Task: estimate the PBEsol result for a 3-atom Mo cluster on bare GaAs(110) (lowest form found, including any reaction with the surface) (remark: the same calculation in r2SCAN+rVV10 missed its lab check; may include a change of the surface itself; an atom lies within the surface; it reacts with the surface, and a lower structure may well be missing).
Answer: per-atom dissociation energy of the supported cluster into isolated adatoms 0.76 eV

Q: What does PBEsol give for a 3-atom Pt cluster on bare RuAl(110) (lowest form found, unreacted with the surface) (remark: the same calculation in r2SCAN+rVV10 missed its lab check)?
A: The per-atom dissociation energy of the supported cluster into isolated adatoms is 0.24 eV, the energy to remove one atom from the cluster as an isolated adatom is 0.62 eV and the formation energy per atom with respect to bulk metal is 0.10 eV.

Q: What does HSE06+D3(BJ)//r2SCAN+rVV10 give for a supported Au_2 cluster on 1L SnS2 (1T polytype) (lowest-lying isomer found, unreacted with the support) (remark: the same calculation in r2SCAN+rVV10 missed its lab check; rests on an intact structure that is metastable against reacting with the surface)?
A: The per-atom dissociation energy of the supported cluster into isolated adatoms is 0.49 eV and the energy to remove one atom from the cluster as an isolated adatom is 0.98 eV.

Q: What does rev-vdW-DF2 give for Ta_4 cluster on 1L-WS2 (lowest-lying isomer found, unreacted with the support) (remark: the same calculation in r2SCAN+rVV10 missed its lab check; the intact adatom is only metastable; rests on an intact structure that is metastable against reacting with the surface)?
A: The per-atom dissociation energy of the supported cluster into isolated adatoms is 2.97 eV and the energy to remove one atom from the cluster as an isolated adatom is 4.26 eV.